Computed values

| Compound | Space group | Functional | Result |
|---|---|---|---|
| HfCo2In | Fm-3m | GGA-PBEsol | formation energy per atom -0.31 eV/atom |
| Pb₃Be₂S₅ | R3̄m, No. 166 | HSE06 hybrid DFT | theoretical E_g 0.00 eV |
| CaRhCoP2 | I-4m2 | PBEsol+SOC | total magnetic moment per atom 0.17 μB per atom |
| SnHg2ZnTe4 | R3m | PET-OMat-S (machine-learned potential) | volume per atom 37.2 Å³/atom |